First-principles data

A (0001) slab of ScTi<sub>3</sub>In<sub>3</sub> (space group P6<sub>3</sub>/m) (9.4 Å thick film) was studied in hybrid DFT (HSE06), where its DOS near E<sub>F</sub> (about ±0.2 eV) equals 0.544 states/eV per atom.
Within WC, Co<sub>2</sub>PtNi (space group I4/mmm) is found to have a DOS near E<sub>F</sub> (about ±0.2 eV) of 1.107 states/eV per atom, an average v<sub>F</sub> of 3.073 10⁵ m/s, a spin polarization P close to the Fermi level of -69.96 % and a largest single-site spin moment (m<sub>max</sub>) of 1.783 μB.
Within r2SCAN+D3(BJ)-ATM, the (001) surface of YZr4N4 (space group I4/m) (4.5 Å film) is found to have a DOS near E<sub>F</sub> (about ±0.2 eV) of 0.407 states/eV per atom.
Within hybrid DFT (HSE06), a (110) slab of V<sub>2</sub>NiCu (space group P4/mmm) (7.0 Å thick film) is found to have a DOS near E<sub>F</sub> (about ±0.2 eV) of 0.674 states/eV per atom.